First-principles data

At the PBEsol+SOC level, Fe4Pt4Ni in I4/mmm shows a DOS within ~0.2 eV of E_F of 1.075 states/eV per atom, a maximum local spin moment of 2.786 μB and a largest magnitude of the atomic orbital moment μ_L of 0.052 μB.

At the r²SCAN level, a Pt_Ir center in rhombohedral intermetallic Ru4Ir in R-3m, #166 (1 of 7 replaced) shows a lattice parameter along the a axis of 2.685 Å, a length of lattice vector c of 32.93 Å, an average distance from the impurity site to the 12 nearest atoms of 2.720 Å and an atomic volume change ΔΩ/Ω_0 of 0.219 %.

According to r2SCAN+D3(BJ)-ATM, Al substituting for B in Ta5B2Ge in I4/mcm (25% Al) has a DOS within ~0.4 eV of E_F of 0.356 states/eV per atom.

According to PBEsol, a neutral In vacancy in NbV4In in F-43m (24-atom cell, from the pure elements) has a ΔE_f of 4.49 eV.